Computed values

formula  symmetry  method  Sc 3d electron count per atom (filled states)  E_F-referenced center of mass of the occupied Sc 3d partial DOS [eV]  Te 5s electron count per atom (filled states)  E_F-referenced center of mass of the occupied Te 5s partial DOS [eV]  Te 5p electron count per atom (filled states)  E_F-referenced center of mass of the occupied Te 5p partial DOS [eV]
Sr2ScTeO6  R-3  DFT (r2SCAN)  1.3  -5.20  1.2  -9.97  1.5  -7.67